formula  space group  case  functional  remark  result
HfSi  Cmcm  -  r2SCAN-L  -  density of states within about 0.2 eV of the Fermi energy 0.261 states/eV per atom
Sc5Co4Ni  No. 123  uniaxial [100] strain of +0.8%  rMS-RPBEl  -  density of states within about 0.2 eV of the Fermi energy 0.432 states/eV per atom; spin polarization near the Fermi level 28.69 %; maximum local spin moment 1.012 Bohr magnetons
Y2CuTe  No. 160  with the lattice vectors of Y2PdTe  rev-vdW-DF2  -  density of states within about 0.2 eV of the Fermi energy 0.840 states/eV per atom; Fermi velocity averaged over the Fermi surface 2.699 10⁵ m/s
TiNiSi4  No. 166  -  HSE12s  -  density of states within about 0.2 eV of the Fermi energy 0.273 states/eV per atom
Fe5Al4Si  P4/mmm  -3% biaxial strain in the (110) plane  DFT-HSE06  doubtful: the cell isn't fully relaxed  density of states within about 0.2 eV of the Fermi energy 0.167 states/eV per atom; spin polarization near the Fermi level -8.07 %; maximum local spin moment 2.635 Bohr magnetons; energy relative to the unstrained structure 65.08 meV/atom; mean biaxial stress (tension positive) -9.749 GPa
YSi2  No. 191  -  HISS  -  density of states within about 0.2 eV of the Fermi energy 0.567 states/eV per atom; Fermi velocity averaged over the Fermi surface 7.016 10⁵ m/s
TiNbMoZn  No. 99  uniaxial [001] strain of -1%  WC  -  density of states within about 0.2 eV of the Fermi energy 0.843 states/eV per atom; Fermi velocity averaged over the Fermi surface 2.862 10⁵ m/s
MnCu2Ga  Fm-3m  -  OFR2  -  density of states within about 0.2 eV of the Fermi energy 0.313 states/eV per atom; Fermi velocity averaged over the Fermi surface 7.926 10⁵ m/s; spin polarization near the Fermi level 0.36 %; maximum local spin moment 3.584 Bohr magnetons